Computed values

formula & symmetry & case & functional & remark & result \\
\hline
hexagonal NbSiC$_2$ & #186 & arsenic at the carbon position (next to 3 Nb and 1 Si), 1 out of 16 & r2SCAN+D3(BJ)-ATM & - & substitution energy 1.3 eV \\
AlPO4 & P21 & (001) surface, 4.5 Å film & PBE+D3 & - & calculated smallest direct gap 5.522 eV \\
monoclinic Te$_2$Se & #5 & - & PBE+D3(BJ) & - & density 6.398 g/cm³ \\
trigonal CaZn$_2$Sb$_2$ & #164 & (10$\bar{1}$1) surface plane, 6.9 Å slab & DFT-r2SCAN & - & ionization potential 4.5 eV \\
orthorhombic TiAl & #47 & zinc at the titanium position (next to 5 Al and 7 Ti), doped with 16.7% zinc & LAK & - & density of states within about 0.4 eV of the Fermi level 0.698 states/eV per atom \\
D023 HfAl$_3$ & #139 & (100) surface plane, 9.8 Å slab & DFT (LDA) & - & mean distance to the nearest neighbour 2.779 Å; distance between the film's outermost nuclei 8.193 Å; shortest distance between two atoms 2.747 Å \\
hexagonal WO3 & P6/mmm & (11-20) surface, 12.4 Å film & DFT-r2SCAN & - & mean distance to the nearest neighbour 1.895 Å; distance between the film's outermost nuclei 10.60 Å; shortest distance between two atoms 1.844 Å \\
monoclinic Hf$_4$PdCd & #12 & - & PET-MAD-S 1.6 (machine-learned potential) & without LO-TO splitting & highest zone-center phonon 167 cm-1 \\
PdPtGeSi & P4mm & - & DFT-PBEsol & - & density of states within about 0.4 eV of the Fermi level 0.209 states/eV per atom \\
hexagonal Zr$_3$CN$_2$ & #182 & - & DFT-PBE & doubtful: it includes the strain energy of another functional's geometry & energy of mixing from ZrN and ZrC in the P63/mmc structure 5.391 meV/atom \\
α-quartz GeO2 & P3221 & (0001) surface, 5.7 Å film & HSE06@PBE & - & electron affinity 5.7 eV \\
ScInAl2O6 & R3 & neutral Al-on-Sc antisite, 40-atom cell, from the pure elements & DFT-PBEsol & doubtful: it includes the strain energy of another functional's geometry & formation energy 1.8 eV \\
akimotoite (MgSiO$_3$) & - & (11$\bar{2}$0) surface plane, 9.6 Å slab & DFT-PBE & - & electron affinity 3.2 eV \\
CuPt-type Ga$_2$AsSb & - & - & revPBE & doubtful & density of states within about 0.2 eV of the Fermi level 0.018 states/eV per atom \\
tetragonal InSi$_2$TaO$_8$ & #119 & - & DFT-PBE & - & calculated widest gap near the Fermi level 3.602 eV; calculated gap between filled and empty levels 3.602 eV \\
Ti2TaW3 & P3m1 & - & DFT (LDA) & - & calculated band gap 0.0 eV \\